Simulation summary

| crystal | symmetry | method | density of electronic states at ε<sub>F</sub> [per eV per atom] |
|---|---|---|---|
| Sc3Zr3TiN8 | R-3m | DFT-r2SCAN | 0.12 |
| lanthanum palladium platinum antimonide LaPdPtSb<sub>2</sub> | P4/nmm | DFT-r2SCAN | 0.27 |
| Fe3AuN | Pm-3m | DFT-r2SCAN | 0.48 |
| URhGe2 | Immm | DFT-r2SCAN | 0.65 |
| SrNiIrSi2 | I-4m2 | DFT-r2SCAN | 0.48 |
| intermetallic Pd<sub>6</sub>Au<sub>5</sub>Al | Cmmm | DFT-r2SCAN | 0.27 |
| intermetallic Ba<sub>6</sub>SrCa<sub>2</sub> | Fmmm | DFT-r2SCAN | 0.79 |
| Hf6CoZn5 | Immm | DFT-r2SCAN | 0.47 |
| cesium magnesium manganese iodide CsMgMn<sub>2</sub>I<sub>8</sub> | R-3 | r²SCAN+U+rVV10 | 0.61 |
| intermetallic CaNiIr<sub>2</sub>Ga<sub>4</sub> | R-3m | DFT-r2SCAN | 0.50 |
| Ni<sub>6</sub>SbTe<sub>2</sub> | I4mm | DFT-r2SCAN | 0.62 |
| intermetallic Sc<sub>4</sub>TiAl<sub>5</sub> | P4/mmm | DFT-r2SCAN | 0.36 |